- CdHg3SSeTe2 [Cm]: TPSS (remark: doubtful: it includes the strain energy of another functional's geometry) formation energy -0.20 eV/atom
- Ti6Mo2Cu3Ni [I4mm]: DFT (LDA) (remark: doubtful: it includes the strain energy of another functional's geometry) formation energy -0.13 eV/atom
- Ti4Mo3Rh [Pmmm]: DFT (LDA) (remark: doubtful: it includes the strain energy of another functional's geometry) formation energy -0.31 eV/atom
- Cd2 Mg5 Se7 [R3m]: DFT-PBEsol formation energy -1.03 eV/atom